Computed values

non-crystalline InGaZnO4 formed by cooling at 3 kelvin per picosecond, Zn atom (bonded to 4 O; 3.31 Å from the defect) at interstitial H (charge -1; as H on metal; nearest metals Ga at 1.6 Å, In at 2.1 Å, Zn at 2.6 Å, Zn at 3.2 Å and Zn at 3.3 Å); r²SCAN (remark: such values missed their lab check; a learned potential made the glass; usually not the lowest form at this charge; includes a lasting rearrangement of the glass); C_Q (e²qQ/h) of ⁶⁷Zn -13.4 MHz; electric field gradient asymmetry parameter 0.75